Calculated properties

| formula | symmetry | functional | remark | result |
|---|---|---|---|---|
| cubic Hf2NiRu | Fm-3m, #225 | r2SCAN meta-GGA | - | mass per unit volume 13.01 g cm⁻³; atomization energy per atom 6.49 eV atom⁻¹; density of states at the Fermi energy 0.587 per eV per atom |
| RbBr(100) [Fm-3m]/Rb2S5(001) [P212121] interface | - | r²SCAN+rVV10 | - | work of separation 0.279 J m⁻²; shortest interfacial contact distance 3.37 angstrom; potential step due to the interface dipole -0.146 eV |
| CuI(111)A [F-43m]/Ag2BaSnS4(100) [I222] interface | - | r²SCAN+rVV10 | - | work of separation 0.692 J m⁻²; shortest interfacial contact distance 2.19 angstrom; potential step due to the interface dipole 0.707 eV |
| Co2FeAl(111) [Fm-3m]/BAs(111)A [F-43m] interface, coincidence cell 3 | - | r²SCAN+rVV10 with HSE06 band edges | this method failed a lab check: a barrier's change between two metals on one substrate | n-type Schottky barrier height 0.957 eV; p-type Schottky barrier height 0.797 eV |